Calculated properties

amorphous SiO2 with 4.1 OH per 100 Å² of surface, reaction O-[C4H12NSi]* + Hf(MeCp)2Me2 → O-Hf(MeCp)2Me* + [C4H12NSi]Me (Hf(MeCp)2Me2 = dimethylbis(methylcyclopentadienyl)hafnium) at a full inhibitor layer of bis(dimethylamino)dimethylsilane (bound by SiMe2(NMe2)2 + H* → SiC4H12N* + C2H7N; 2.1 per nm²), in-plane cell area 1.45 nm², pressure of the gas 10 Pa by transition-state theory on HSE06-D3(BJ)//r2SCAN+rVV10 (remark: not checked against measurements; a higher saddle may lie on the way; from a constrained structure, not a true saddle; one patch of a glass that a learned potential made; the slab has a lower form; with estimated vibrations) → log10 of the net rate per site in s⁻¹ at 150 °C, ignoring competing reactions -26.4, log10 of the net rate per site in s⁻¹ at 250 °C, ignoring competing reactions -22.0, log10 of the net rate per site in s⁻¹ at 350 °C, ignoring competing reactions -18.9